Simulation summary

r²SCAN gives 1/2[1-11](110) slip in cubic tungsten (Im-3m, no. 229) (2% in-plane biaxial compression) (remark: not checked against measurements) a unstable stacking fault energy (relaxed only along the normal) of 1880 mJ/m², a fraction of the slip at the energy's maximum (relaxed only along the normal) of 0.5 and a greatest restoring stress (relaxed only along the normal) of 22.43 GPa.